| Crystal | Space group | Case | Functional | Remark | Result |
|---|---|---|---|---|---|
| alpha-quartz silica | No. 154 | Ga-on-Si substitution (Ga_Si), charge +1, spin 1, about C1 symmetry, nucleus: O with 2 Si at 1.60 to 1.64 Å, 2.48 Å from the atom with the most spin | DD-PBE0 on HSE06 geometries | HSE06, which gave the structure, may spread the hole too far | isotropic ¹⁷O hyperfine coupling a -9.21 MHz; axial ¹⁷O hyperfine coupling b (A∥ = a + 2b) -6.29 MHz; quadrupole coupling eQVzz/h of ¹⁷O -5.05 MHz; net spin on the atom (in its Voronoi cell) 0.065 electrons |
| monoclinic HfO2 | P21/c | Cu on Hf's site, charge -1, spin 1, about C1 symmetry, nucleus: O with 1 Cu at 1.95 Å and 2 Hf at 2.05 to 2.06 Å, 1.95 Å from the atom with the most spin | r2SCAN on HSE06 geometries | the ground state is unsure; in a test radical the isotropic part was over 25% off the all-electron value | isotropic ¹⁷O hyperfine coupling a -34.2 MHz; axial ¹⁷O hyperfine coupling b (A∥ = a + 2b) -22.5 MHz |